DFT-HSE06 gives neutral Ni on the Hf site (NiHf) in Ni₂TiHfGe₄ [P4mm] (32-atom simulation cell) a DOS within ~0.4 eV of EF of 0.438 states/eV per atom.
DFT-r2SCAN gives MnMoV₂ [Pmma] a ΘD (elastic) of 504.6 K.
DFT-HSE06 gives a neutral Ca vacancy (VCa) in Ga₂CaSr₂Ge₂ [Immm] (35-atom simulation cell) a DOS within ~0.4 eV of EF of 0.204 states/eV per atom.
DFT (LDA) predicts that Sr3Ag2In9 [C2/m] has a DOS within ~0.4 eV of EF of 0.308 states/eV per atom.
DFT-HSE06 predicts that a MoWTa₂P₄(112̄0) slab [P6̄m2] (slab thickness = 4.9 Å) has a calculated band gap Eg of 0.00 eV.
DFT-r2SCAN gives a substitutional P impurity at the N site (PN) in WTi₄C₄N [R3̄m] (1-in-4 replacement) a DOS within ~0.4 eV of EF of 0.316 states/eV per atom.
HISS gives an Ag₄AuBa₅(110) slab [P4/mmm] (slab thickness = 8.5 Å) a calculated band gap Eg of 0.00 eV.
HISS predicts that Mg₂CaS₃ [Immm] has a calculated band gap Eg of 4.64 eV.